Computed values

Calculations on monoclinic CoGeO$_{3}$ in C2/c, monoclinic (moments aligned ferromagnetically) with r2SCAN (remark: doubtful: two programs disagree under PBEsol) yield a mean nearest-neighbour (NN) spacing of 1.808 Å. Calculations on tetragonal Gd$_{2}$MnFeSi$_{2}$ in P$\bar{4}$m2, tetragonal with SevenNet-l3i5 (machine-learned potential) yield a lowest optical-branch frequency at the BZ center (negative for an imaginary mode) of 98.50 cm^-1.